Simulation summary

1. NaICl2 in R-3m: HSE06 formation enthalpy -0.90 eV/atom
2. BaPtSi3 in I4mm: optPBE-vdW formation enthalpy -0.59 eV/atom